Simulation summary

Formula	Case	Functional	Remark	Result
(111)/(010) interphase boundary between fcc copper and MnP-structure PtSi	lower crystal first, 24:4 ratio of surface cells, max. strain 1.2%, 8° between close-packed directions of adjacent crystals	DFT (r2SCAN)	an idealized interface	interlayer distance, lower Cu to upper PtSi 2.14 Å; nearest-neighbour Cu–Si distance from the lower Cu to the upper PtSi 2.25 Å; nearest-neighbour Cu–Pt distance from the lower Cu to the upper PtSi 2.50 Å
bare W(110) surface	dichlorobis(cyclopentadienyl)hafnium adsorbed on a full inhibitor layer of butanethiol (bound by BuSH → C4H9* + S* + ½ H2; 2.7 per nm²), supercell area of 1.48 nm²	optB88-vdW//r2SCAN+rVV10	not checked against measurements	ΔE_ads for the molecularly adsorbed state (negative = stable) -1.04 eV
TiO2:Y,Ta (α-PbO2 type, 1 Y_Ti + 1 Ta_Ti per 16 f.u.)	lowest-energy configuration found, zero stress	DFT (PBEsol)	the same calculation in r2SCAN+rVV10 missed its lab check; the rutile cell can't hold a distortion that may lower it; these methods wrongly put other TiO2 phases below rutile; the α-PbO2-type cell's phonons weren't tested	ΔE_tot w.r.t. the rutile-type phase -43.7 meV per formula unit
a free-standing (110) film of 5 cation layers cut from monoclinic (P21/c) Hf0.5Zr0.5O2	Hf and Zr in alternate planes, bare	r2SCAN+rVV10	not checked against measurements	mean cation–O bond length for 2-coordinate O on the higher-vacuum-level side 2.01 Å; average partial charge (Bader) of O with cation coordination number 2 at the higher-vacuum-level termination -1.25 e; mean cation–O bond length for 3-coordinate O on the higher-vacuum-level side 2.18 Å; average partial charge (Bader) of O with cation coordination number 3 at the higher-vacuum-level termination -1.34 e
amorphous HfO2 with 6.7 OH per nm²	C atom (bonded to 3 H and S) of intact adsorbed MeSH, coverage 0.84 per nm²	PBEsol ΔSCF on r2SCAN+rVV10 geometries	not checked against measurements; one small patch, and a learned potential made the glass	core-level C 1s binding-energy shift (relative to C bonded to 3 H and S in gaseous MeSH) -1.33 eV
gaseous isopropanol (iPrOH)	O atom (bonded to H and C), isolated molecule	r2SCAN on r2SCAN+rVV10 geometries	-	Q_Bader of O (ground state) -1.24 e; QTAIM charge of O in the presence of the core hole, including the hole's charge -0.73 e
bare Rh(111) surface	reaction F* + H* → HF (ligand's removal by adsorbed hydrogen; following HF → F* + H*), surface supercell of 0.99 nm²	r2SCAN+rVV10	not checked against measurements; r2SCAN+rVV10's magnetism here may be an artefact	reaction energy to the separated products 0.68 eV; reaction energy to the adsorbed products, before desorption 0.40 eV; desorption energy of the gas-phase product 0.28 eV
Σ3 [1-10] (77-8)_1/(-1-14)_2 asymmetric tilt boundary in a bcc Ta bicrystal	-	DFT (PBEsol)	the same calculation in r2SCAN missed its lab check	grain boundary energy per unit area 0.560 J m⁻²
single Cu_Si defect in the first atomic layer of Ni/Si-terminated NiSi(010)	unit cell with b < a < c	BEEF-vdW on rescaled rev-vdW-DF2 geometries	the same calculation in rev-vdW-DF2 missed its lab check on pure metals	formation energy of substitutional Cu on the Si site (referenced to the elemental solids) 0.69 eV; energy change on moving the impurity to this site from an equivalent site 5.0 Å below the surface -0.48 eV
zinc-blende CdS	interstitial B	DFT (r2SCAN)	a lower state may be missing; the spin is unsure	number of unpaired electrons in the +3 charge state 0.0; number of unpaired electrons in the +1 charge state 0.0; number of unpaired electrons in the 0 charge state 1; B site-projected magnetic moment inside the PAW augmentation sphere, defect charge 0 0.16 Bohr magnetons
β-Si3N4(0001) surface terminated with 6.0 OH nm⁻² and 6.0 NH nm⁻²	reaction O-H* + HfCp2Cl2 → O-Hf(C5H5)Cl2* + CpH (HfCp2Cl2 = dichlorobis(cyclopentadienyl)hafnium), supercell area of 1.50 nm²	ωB97M-V//r2SCAN+rVV10	not checked against measurements; the slab has a lower form	reaction energy from the separated reactants to the adsorbed products -0.72 eV; reaction energy to the fully separated products, referenced to the separated reactants -0.53 eV; E_des of the gaseous product 0.19 eV
tetragonal (P42/nmc) Hf0.5Zr0.5O2 with La on 6.25% of the cation sites and Ta on 6.25% of the cation sites	stress-free, one quasi-random Hf14Zr14La2Ta2O64 cell	HSE06 on r2SCAN+rVV10 geometries	not checked against measurements	computed E_gap (counting any defect levels) 5.45 eV
a-In–Ga–Zn–O with cation ratio In:Ga:Zn = 1:1:2	O atom (neighbours Zn at 1.96 Å (which has 4 O), Zn at 2.07 Å (4 O), In at 2.08 Å (5 O), In at 2.15 Å (5 O); 2.89 Å from the defect) at interstitial H (charge -1; as H on metal; nearest metals Ga at 1.6 Å, Zn at 2.1 Å, Zn at 3.0 Å, In at 3.2 Å and Zn at 3.3 Å)	r2SCAN ΔSCF	not checked against measurements; a learned potential made the glass; usually not the lowest form at this charge; includes a lasting rearrangement of the glass; without the cell's charged background, about 0.2 eV higher per unit of positive charge	O 1s BE shift vs. mean O BE of the defect-free film 0.07 eV
Ga2O3 (amorphous)	reaction Ga-O + H2O → Ga-OH + H-O of one molecule with one Ga-O bond, one site picked for a low-lying product, d(Ga–O) = 1.79 Å, ∠Ga–O–Ga = 103°, attacked Ga bound to 4 O, leaving O to 2 Ga	PBE0-D3(BJ) on r2SCAN+rVV10 geometries	not checked against measurements; a learned potential made the glass; other bonds change too; the search is unsure in glasses with a metal	encounter complex energy relative to the infinitely separated molecule and glass -0.93 eV
Mo6InS8 Chevrel phase	relaxed using the r2SCAN functional	LAK	-	ρ₀λ product along a (constant mean free path approximation) 55.7 ×10⁻¹⁶ Ω m²; ρ₀λ product along c (constant mean free path approximation) 28.9 ×10⁻¹⁶ Ω m²; ρ×λ figure of merit (constant mean free path, from the isotropic average of the conductivity tensor) 42.5 ×10⁻¹⁶ Ω m²
hydroxylated hexagonal La2O3(0001), with 10.0 OH per nm²	etch step *La + *OH + HBr(g) → *La-Br + H2O(g) (HBr turning OH into H2O), cell area 1.20 nm²	transition-state theory on RPBE//r2SCAN+rVV10	not checked against measurements; a higher saddle may lie on the way; a lower path may exist; the products lie above the transition state; the saddle covers only a later part of the step; the saddle may be that of another motion; the surface has many forms, and lower ones may exist; the surface is metastable, as it has a lower form	log10 of the rate constant of crossing the barrier in s⁻¹ from the start of the path, 25 °C 4.9; log10 of the rate constant of crossing the barrier in s⁻¹ from the start of the path, 250 °C 8.4; log10 of the rate constant of crossing the barrier in s⁻¹ from the start of the path, 600 °C 10.3